Computed values

Crystal; Method; Remark; Thermodynamic energy threshold E_thr at 0 K [eV]
gas-phase dissociative ionization e⁻ + Hf(OMe)4 → Hf(OMe)3 + OCH3⁺ (rearranged) + 2 e⁻; r2SCAN-D4//ωB97X-D3(BJ); not checked against measurements; 12.29
dissociative electron capture by Sc(NH2) to form Sc + NH2⁻ in the gas phase; ωB97M-V//ωB97X-D3(BJ); not checked against measurements; 2.91
dissociative ionization of gas-phase ZrFCl by electron impact to give ZrF⁺ + Cl + 2e⁻; CCSD(T)//ωB97X-D3(BJ); not checked against measurements; 11.90
dissociative ionization of gas-phase ScCl2Br by electron impact to give ScCl2⁺ + Br + 2e⁻; PBE0-D3(BJ)//ωB97X-D3(BJ); not checked against measurements; 11.56